crystal; space group; case; method; biaxial elastic modulus M at small strain [GPa]
SiO2 (silicon dioxide); #152; α-quartz form, balanced biaxial tensile strain parallel to (10-10), with Poisson relaxation along the normal; r²SCAN; 101
W; Im-3m; in biaxial tension in (100), equal strains in the plane, free along its normal; r²SCAN; 625
SiC (silicon carbide); #186; 4H, biaxial tension, εxx = εyy, σzz = 0, z ⊥ (11-20); r²SCAN; 579
Rh (rhodium metal); #225; (100) biaxial tension, equal in-plane strains, zero out-of-plane normal stress; r²SCAN; 476
TiSi2 (titanium disilicide); #70; C54 structure, axes b < a < c, in biaxial tension in (010), equal strains in the plane, free along its normal; r²SCAN; 386
Si3N4 (silicon nitride); #176; structure type: β-Si3N4, biaxial loading, εxx = εyy > 0, σzz = 0, z ⊥ (11-20); r²SCAN; 510
NiSi (nickel monosilicide); #62; MnP-type, b < a < c, equibiaxial tensile strain in the (010) plane, relaxed along the plane normal; r²SCAN; 144
HfO2 (hafnia); #14; baddeleyite form with β = 100° and a < b < c, stretched by the same strain in all directions in the (010) plane, thickness unconstrained; r²SCAN; 269